Calculated properties

RuRhPt2 (space group P4/mmm) | r2SCAN meta-GGA | density of states within about 0.2 eV of the Fermi level: 1.520 states/eV per atom | mean Fermi velocity: 3.556 10⁵ m/s | shear modulus (Hill average): 133.8 GPa | Young's modulus (Hill average): 348.2 GPa | elastic constant C11: 437.0 GPa | elastic constant C12: 209.2 GPa